Task: estimate the DFT (r2SCAN) result for a crystalline Be gate on a-Al2O3 (remark: a learned potential made the glass).
Answer: work function of the parted electrode 4.945 eV and unrelaxed work of separation 1.348 J/m²

Task: estimate the DFT (r2SCAN) result for largely disordered Zr3Pb on amorphous ZrO2 with 4.5 O/nm² between them (remark: a learned potential made the glass).
Answer: work function of the parted electrode 3.815 eV

Task: estimate the DFT (r2SCAN) result for a largely disordered RhTi gate on a-HfO2, with 2 interfacial O atoms per nm² (remark: a learned potential made the glass).
Answer: work function of the parted electrode 4.275 eV and unrelaxed work of separation 4.046 J/m²

Task: estimate the DFT (r2SCAN) result for a BaZr gate on a-HfO2 (remark: a learned potential made the glass).
Answer: work function of the parted electrode 2.388 eV and unrelaxed work of separation 2.627 J/m²

Q: What does DFT (r2SCAN) give for a largely disordered AgCr gate on a-HfO2 (remark: a learned potential made the glass)?
A: The work function of the parted electrode is 3.945 eV and the unrelaxed work of separation is 1.325 J/m².

Q: What does DFT (r2SCAN) give for a crystalline HfN gate on a-HfSiO4, with 4.5 interfacial O atoms per nm² (remark: a learned potential made the glass)?
A: The work function of the parted electrode is 4.722 eV.

Q: What does DFT (r2SCAN) give for a CoY gate on a-HfO2 (remark: a learned potential made the glass)?
A: The work function of the parted electrode is 3.052 eV and the unrelaxed work of separation is 3.294 J/m².

Q: What does DFT (r2SCAN) give for a Ti3Mn gate on a-HfO2 (remark: a learned potential made the glass)?
A: The work function of the parted electrode is 3.569 eV and the unrelaxed work of separation is 3.889 J/m².

Task: estimate the DFT (r2SCAN) result for an Ir3Ba gate on a-ZrO2 (remark: a learned potential made the glass).
Answer: work function of the parted electrode 2.345 eV and unrelaxed work of separation 1.797 J/m²

Q: What does DFT (r2SCAN) give for a Zn3Hf gate on a-HfO2 (remark: a learned potential made the glass)?
A: The work function of the parted electrode is 3.857 eV and the unrelaxed work of separation is 1.768 J/m².

Q: What does DFT (r2SCAN) give for a Fe3Zr gate on a-Al2O3 (remark: a learned potential made the glass)?
A: The work function of the parted electrode is 3.366 eV and the unrelaxed work of separation is 3.351 J/m².

Q: What does DFT (r2SCAN) give for a crystalline HfAlN2 gate on a-ZrO2, with 4.5 interfacial O atoms per nm² (remark: a learned potential made the glass)?
A: The work function of the parted electrode is 5.241 eV.

Q: What does DFT (r2SCAN) give for a Mn3Si gate on a-Al2O3 (remark: a learned potential made the glass)?
A: The work function of the parted electrode is 4.407 eV and the unrelaxed work of separation is 1.133 J/m².

Task: estimate the DFT (r2SCAN) result for a largely disordered Ba gate on a-Al2O3, with 2 interfacial O atoms per nm² (remark: a learned potential made the glass).
Answer: work function of the parted electrode 2.425 eV and unrelaxed work of separation 2.709 J/m²

Q: What does DFT (r2SCAN) give for a crystalline Nb3Pt gate on a-HfSiO4, with 4.5 interfacial O atoms per nm² (remark: a learned potential made the glass)?
A: The work function of the parted electrode is 4.792 eV and the unrelaxed work of separation is 2.508 J/m².

Task: estimate the DFT (r2SCAN) result for a crystalline W3TiN4 gate on a-HfSiO4 (remark: a learned potential made the glass).
Answer: work function of the parted electrode 5.058 eV and unrelaxed work of separation 0.491 J/m²